DFT results

Within r2SCAN+rVV10, the (001) surface of LaAuSe<sub>2</sub> (space group Pbcm) (terminated by a half-occupied layer of AuSe over LaSe, from the bulk band edges) is found to have an ionization energy of 5.8 eV.
Measurements on Si (Fd-3m) find an ionisation energy of 5.3 eV (single crystal, (110) face, clean reconstructed surface). The (110) surface of type-I clathrate silicon (terminated by Si over Si and 2 Si, from the bulk band edges) was studied in DFT (r2SCAN), where its ionization energy equals 5.6 eV.
Within hybrid DFT (HSE06), the (001) surface of Ba<sub>2</sub>ZnO<sub>2</sub>F<sub>2</sub> (space group I4/mmm) (terminated by F over Ba, from the bulk band edges) is found to have an ionization energy of 2.9 eV.
The (011) surface of Ba3Ge2B6O16 (space group P-1) (ending in O over O and B, from the bulk band edges) was studied in hybrid DFT (HSE06), where its ionization energy equals 7.6 eV.
Within hybrid DFT (HSE06), the (001) surface of Cs<sub>3</sub>AsSe<sub>4</sub> (space group Pnma) (terminated by Cs over Se, 2 Se, As and 2 Cs, from the bulk band edges) is found to have an ionization energy of 5.7 eV.
The (2-1-14) surface of SrIr<sub>2</sub>O<sub>6</sub> (space group P-31m) (terminated by SrO (out of SrIr<sub>2</sub>O<sub>2</sub>) over 2 O, Ir<sub>2</sub>O (out of SrIr<sub>2</sub>O<sub>2</sub>) and 2 O, from the bulk band edges) was studied in DFT (r2SCAN), where its ionization energy equals 4.8 eV.
The (001) surface of orthorhombic barium fluoride (space group Pnma) (terminated by F over Ba, from the bulk band edges) was studied in DFT (r2SCAN), where its ionization energy equals 7.0 eV.
The (01-1) surface of In<sub>2</sub>O(PO<sub>4</sub>) (space group P-1) (terminated by O over O and In, from the bulk band edges) was studied in DFT (r2SCAN), where its ionization energy equals 7.4 eV.